Calculated properties

We ran DFT-r2SCAN on neutral helium in an interstitial position (He_i) in Cs3NaMo2O8 (P-3m1) (supercell size: 28 atoms, reference: pure elements) and found that its E_f is 0.39 eV.
When a neutral Rh vacancy (4-fold site) in YRh6Si4 (P-6m2) (33-atom cell, from the pure elements) is calculated with DFT-HSE06 (remark: doubtful: it includes the strain energy of another functional's geometry), the E_f is 2.45 eV.
When a neutral hafnium self-interstitial (Hf_i) in HfZrSn2S8 (C2/m) (supercell size: 24 atoms, reference: pure elements) is calculated with DFT-r2SCAN (remark: doubtful: a label or description may not fit the structure that was computed), the E_f is -3.67 eV.
When a neutral Sb vacancy in Sc2Ti2BiSb (I4mm) (30-atom cell, from the pure elements) is calculated with DFT-PBEsol, the E_f is 4.31 eV.
We ran PET-OMat-S+D3(BJ) (machine-learned potential) on neutral hydrogen in an interstitial position (H_i) in ScAl4N5 (Cm) (supercell size: 50 atoms, reference: pure elements) and found that its E_f is 0.48 eV.
We ran DFT-PBEsol on a neutral chromium vacancy (V_Cr) in Mo3Cr (Pm-3n) (32-atom cell, Mo-rich growth conditions) and found that its E_f is 3.26 eV.
We ran r2SCAN+SOC on a neutral gallium-on-titanium antisite defect (Ga_Ti) in Ti2Ga5 (P4/mbm) (42-atom cell, Ga-rich growth conditions) and found that its E_f is 0.27 eV.
When a neutral oxygen vacancy (V_O) (site 4 of 4) in BaPbSn2O6 (Pmm2) (supercell size: 40 atoms, reference: pure elements) is calculated with DFT-PBEsol, the E_f is 3.93 eV.
When a neutral selenium vacancy (V_Se) (site 1 of 2) in La4SSe5 (Immm) (supercell size: 30 atoms, reference: pure elements) is calculated with DFT-PBEsol (remark: doubtful), the E_f is 3.48 eV.
We ran r2SCAN+rVV10 on a neutral chlorine vacancy (V_Cl) in CoCNO2H5Cl2 (C2/c) (supercell size: 48 atoms, reference: pure elements) and found that its E_f is 3.27 eV.
We ran MS0 on a neutral gallium-on-phosphorus antisite defect (Ga_P) (site 2 of 2) in Ga4P3Sb (I-42m) (supercell size: 32 atoms, reference: pure elements) (remark: doubtful: it includes the strain energy of another functional's geometry) and found that its E_f is 2.01 eV.
We ran rVV10 on a neutral tungsten vacancy (Vac_W) (next to 6 Se) in W3VS4Se4 (P3m1) (supercell size: 36 atoms, reference: pure elements) and found that its E_f is 4.20 eV.
We ran DFT-PBEsol on a neutral niobium vacancy (V_Nb) in Nb2Pd9Zn (P4/mmm) (supercell size: 24 atoms, reference: pure elements) and found that its E_f is 3.07 eV.
We ran DFT-r2SCAN on a neutral silicon vacancy (V_Si) (site 1 of 2) in magnesium silicide (P-62m) (54-atom cell, Mg-rich growth conditions) and found that its E_f is 1.14 eV.
We ran PET-MAD-S 1.6 (machine-learned potential) on a neutral lead vacancy (V_Pb) (site 6 of 7) in Pb7S4Se3 (Cm) (supercell size: 42 atoms, reference: pure elements) and found that its E_f is 1.40 eV.
When a neutral tin vacancy (V_Sn) in BaPd2SnSb (P4/nmm) (supercell size: 30 atoms, reference: pure elements) is calculated with PET-MAD-S 1.6 (machine-learned potential), the E_f is 1.77 eV.